According to vdW-DF, La2V2Si3 (C2/m) (remark: doubtful: it includes the strain energy of another functional's geometry) has a formation energy from the elements of -0.25 eV/atom.
According to DFT-r2SCAN, CuInSe2 (R-3m) has a length of lattice vector a of 3.869 Å, a unit-cell edge length c of 18.74 Å, a mass density of 6.895 g cm⁻³, a mean distance to the closest neighbouring atom of 2.691 Å, a shortest bond length from In to its first coordination sphere of 2.800 Å and a maximum distance from In to its first-shell neighbors of 2.800 Å. As measured, CuInSe2 (chalcopyrite, I-42d) has a density of 5.77 g/cm³.
At the PBE0-1/3 level, murdochite-type Mg6MnO8 (-0.5% uniaxial strain along [001]) shows a computed bandgap of 5.81 eV.
At the MACE-MPA-0 (machine-learned potential) level, HgCu3S3Te (P3m1) shows a compression modulus of 59 GPa.
According to DFT-PBEsol, RhIn2 (Fm-3m) (remark: without LO-TO splitting) has an ω_max(Γ) of 168 1/cm.
According to DFT-PBEsol, Pt5Cu3 (P4/mmm) has a compression modulus of 241 GPa.
At the DFT-r2SCAN level, Y2Pt5Si2 (P4/mmm) shows a formation energy from the elements of -1.18 eV/atom.
At the DFT-r2SCAN level, Ga2TeS (P4/mmm) shows a D(E) averaged from about 0.2 eV below to about 0.2 eV above E_F of 0.326 states/eV per atom and a ⟨v_F⟩ of 9.318 10⁵ m/s.
According to OFR2, Y2Pd3ZnSi4 (P-4m2) has a D(E) averaged from about 0.2 eV below to about 0.2 eV above E_F of 0.306 states/eV per atom.
According to DFT-PBEsol, Al2GeS (I-42d) (at 2 GPa) has an average electron effective mass of 0.29 m_0.
According to DFT-r2SCAN, AuZnInSe3 (Cc) (P1 order with 71% unlike pairs) (remark: doubtful: it includes the strain energy of another functional's geometry) has a ΔE relative to the Cm configuration of -1.447 meV per atom.
At the DFT-r2SCAN level, BaCdPt (P4/nmm) shows a length of lattice vector a of 4.525 Å, a unit-cell edge length c of 8.018 Å, a mass density of 8.997 g cm⁻³, a mean distance to the closest neighbouring atom of 3.029 Å, a shortest bond length from Pt to its first coordination sphere of 2.869 Å and a maximum distance from Pt to its first-shell neighbors of 2.869 Å.